First-principles data

At the optB88-vdW//rev-vdW-DF2 level, Al(CH3)2Cl* → Al(CH3)Cl* + CH3* on Al-terminated RuAl(100) with 6.5 CH3 nm⁻² preadsorbed (slab cell with a surface area of 1.07 nm²) (remark: the same calculation in rev-vdW-DF2 missed its lab check on clean surfaces' barriers; the saddle has no imaginary mode on a rigid slab; the layer rearranges into a higher form than its reference, and a lower one may exist; it binds differently on the clean surface) shows a change in transition-state energy from the clean surface, with both energies relative to the gas of 1.85 eV.

According to DFT-PBEsol, Zn randomly substituted for Mo in molybdenum (space group Im-3m, No. 229) (defect-to-lattice-site ratio 6.0:100) has a DOS at E_F of 0.59 states/(eV atom).

According to HSE06 on r2SCAN+rVV10 geometries, zinc blende AlN with Ca on 2.08% of the cation sites and O on 2.08% of the anion sites (stress-free, one quasi-random Al47CaN47O cell) (remark: this method missed its lab check) has a computed band gap E_g (counting any defect levels) of 4.02 eV.

According to r2SCAN+rVV10, the reaction Si-OH + CH3OH → Si-OCH3 + H2O of one molecule with one Si-OH bond in OH-containing amorphous SiO2 (OH/Si molar ratio 1/6, cell composition Si36O75H6) (scission of one typical 1.61 Å bond, first shell of attacked Si: 4 O, of departing O: 1 H + 1 Si, O-centered angle involving this bond 122°) (remark: barely checked against measurements; the glass is a bond-switching model; probably about 0.2 eV too low, to judge by coupled cluster on molecules; the highest of 2 saddles) has a reaction barrier measured from the free molecule and the empty glass of 1.02 eV and an E_act with respect to the molecule's most favorable state next to the bond of 1.21 eV.

At the hybrid DFT (HSE06) level, Y on Zr's site next to interstitial H in ZrSiO4 (space group I41/amd) (charge -1, spin 1/2, about C1 symmetry, nucleus: O with 1 H at 0.98 Å, 1 Si at 1.68 Å, 1 Zr at 2.33 Å and 1 Y at 2.50 Å, 2.33 Å from the atom with the most spin) (remark: this charge is never the stable one) shows a smallest-magnitude principal value of the ¹⁷O hyperfine tensor of 4.08 MHz, a ¹⁷O A-tensor eigenvalue of intermediate magnitude of 6.62 MHz, a largest-magnitude principal value of the ¹⁷O hyperfine tensor of 6.83 MHz and a core contribution to the ¹⁷O Fermi contact term of -0.08 MHz.

At the HISS level, the O–H complex (O_N–H_i) in β-silicon nitride (3-fold Si-coordinated N site, mean distance 1.73 Å, total magnetic moment 1 μB for q = -1 and 0 μB for q = -2, metastable configuration for q = -2) (remark: one charge is never the lowest (negative U); a lower electronic state was found; the pair isn't bound at some charges; such barriers missed their lab check, and real ones can be far lower) shows a classical e⁻ capture barrier (CCD curve crossing, q_initial = -1) of 0.28 eV, a Marcus barrier height for electron trapping at the defect with charge -1 of 0.25 eV and an activation barrier for capture of a hole at charge -2, Marcus model of 2.17 eV.

According to PBEsol on HSE06 geometries, Rh on Mg's site in MgO (space group Fm-3m) (charge +2, spin 1/2, about D4h symmetry, nucleus: Mg with 6 O at 2.05 to 2.15 Å, 3.03 Å from the atom with the most spin, mean of 4 alike) has a C_Q(²⁵Mg) of -2.71 MHz and a spin density integrated over the atom's Voronoi cell of 0.005 electrons.

According to LAK ΔSCF on r2SCAN geometries, an In atom (neighbours O at 2.07, 2.13, 2.17, 2.18, 2.33 and 2.45 Å; nearest metal Ga at 3.00 Å; 3.94 Å from the defect) at interstitial H (charge +1; as a hydroxyl; nearest metals Ga at 2.3 Å, Ga at 2.6 Å, In at 2.7 Å, Zn at 3.2 Å and In at 3.2 Å) in a-In–Ga–Zn–O with cation ratio In:Ga:Zn = 4:1:1 (remark: not checked against measurements; a learned potential made the glass; without the cell's charged background, about 0.2 eV higher per unit of positive charge) has an indium 3d core-level binding energy minus its mean value in the film without defects of 0.30 eV.

At the r2SCAN on HSE06 geometries level, Ga on In's site next to Ga on In's site in bixbyite In2O3 (space group Ia-3) (charge +1, spin 1/2, on the In site with 6 O at a mean 2.18 Å and the In site with 6 O at a mean 2.19 Å, about C1 symmetry, nucleus: In with 6 O at 2.13 to 2.27 Å, 4.78 Å from the atom with the most spin) (remark: the sign means little, as η is near 1) shows an indium-115 quadrupole coupling constant eQV_zz/h of 95.5 MHz.

According to PBEsol on HSE06 geometries, Pb incorporated on the Al sublattice in corundum (aluminium oxide) (charge 0, spin 1/2, about C3 symmetry, nucleus: Pb with 6 O at 2.10 to 2.33 Å, part of the defect and with the most spin) has a spin density integrated over the atom's Voronoi cell of 0.305 electrons.

At the r2SCAN+rVV10 level, a surface Zr atom (bonded to 6 O, and to S of the adsorbate; 1.3 Å below the adsorbate-free surface's top heavy atom) beside reacted BuSH (split into C4H9S (on Zr) and H (on O)) on clean m-ZrO2(-111) (adsorbed at a surface density of 0.75 × 10¹⁴ per cm²) (remark: other products may be lower) shows a minimum bond distance r_min(Zr–O) of 2.07 angstrom, a largest bonded Zr–O distance of 2.27 angstrom and a Zr–S bond length to the adsorbate of 2.61 angstrom.

According to HSE06 ΔSCF on r2SCAN+rVV10 geometries, an O atom (bonded to H and C; donating an H bond to F) of intact adsorbed acetic acid on a-HfO2 with F coverage of 6.7 nm⁻² (adsorbed at a surface density of 0.84 × 10¹⁴ per cm²) (remark: not checked against measurements; one small patch, and a learned potential made the glass; the surface is metastable, as it has a lower form; at best metastable, as a reacted form is lower; a bond of the surface opens) has an O 1s CLS vs. gaseous AcOH (O site bonded to H and C) of 0.03 eV.

At the PBEsol + Boltzmann transport level, Co1 Si2 Y1 (space group Cmcm, No. 63) (remark: the same calculation in r2SCAN missed its lab check) shows a ρ_a(373 K), phonon-limited of 26.5 μΩ·cm, a phonon-limited electrical resistivity along b at 373 K of 91.4 μΩ·cm, an electron-phonon resistivity at 373 K along [001] of 20.0 μΩ·cm and a directionally averaged electron-phonon resistivity at 373 K of 30.4 μΩ·cm.

According to r2SCAN+rVV10, Cl_1 on Re(0001) (remark: this method missed its lab check on barriers) has a hopping barrier along the easiest diffusion direction of 0.283 eV.

According to PBEsol on HSE06 geometries, the N–O complex (N_Ge–O_i) in diamond-cubic germanium (space group Fd-3m, No. 227) (q=0, S=1/2, approx. C1, expt. lattice) has a net unpaired spin on all germanium atoms combined of 0.91 electrons, a net unpaired spin on all nitrogen atoms combined of 0.09 electrons and a net unpaired spin on all oxygen atoms combined of 0.01 electrons.

According to r2SCAN+rVV10, tetragonal (P42/nmc) HfO2 with Ce on 12.5% of the cation sites (clamped to the polar phase's (001) plane at -2% biaxial strain, in its own lowest orientation, one quasi-random Hf28Ce4O64 cell) (remark: this method missed its lab check; the tetragonal cell is distorted, and is tetragonal only on average) has a ΔE relative to the polar Pca2_1 film of 40.0 meV per formula unit.